## SrGaAlSe4 (P4/nbm)
PET-OMat-S (machine-learned potential) results
bulk modulus B: 26 GPa